First-principles data

Ge2KMg4Sb in P4/mmm, no. 123 by r2SCAN → formation energy -0.36 eV/atom